Ag2CdSiS3Te [Cm], (010) surface, 11.8 Å film
functional: r2SCAN
electron affinity χ: 4.15 eV

HgTeSe2, S substituting for Se in a sheet, 1 in 24
functional: LDA
electron affinity χ: 4.10 eV

Cd1 Pb2 Se1 Te2 [Imm2, orthorhombic], (010) facet, t_film = 6.2 Å
functional: r²SCAN+SOC
electron affinity χ: 3.86 eV

H1 La1 O1 [F4̄3m, cubic], (110) facet, t_film = 11.9 Å
functional: LDA
electron affinity χ: 1.63 eV

RbK5P2 [P3m1], (11-20) surface, 14.1 Å film
functional: r2SCAN
electron affinity χ: 1.92 eV

Mo4 S1 Se7 [R3m, rhombohedral], 2D slab, 1-layer slab
functional: HSE06+D3
remark: doubtful
electron affinity χ: 3.65 eV

Ni1 Pd1 Te1 [Pnma, orthorhombic], (010) facet, t_film = 3.7 Å
functional: r²SCAN+rVV10
electron affinity χ: 4.55 eV

Cd2 Hg1 S2 Te1 [I4̄m2, tetragonal], (100) facet, t_film = 8.6 Å
functional: r2SCAN
electron affinity χ: 4.39 eV

As1 In3 S1 Se2 [Pmn2₁, orthorhombic], (100) facet, t_film = 8.2 Å
functional: HISS
electron affinity χ: 4.20 eV

Ag1 In1 Se2, thin (112̄0)-oriented layer, around 9 Å in thickness, indices relative to the ordered structure's axes, outermost Se exchanged for Te
functional: HSE06
electron affinity χ: 4.35 eV

Cl5 Co1 La4 [C2/m, monoclinic], (010) facet, t_film = 8.7 Å
functional: PBEsol
electron affinity χ: 2.29 eV

In2AlSb3 [Imm2], (010) surface, 20.3 Å film
functional: PBEsol
electron affinity χ: 3.95 eV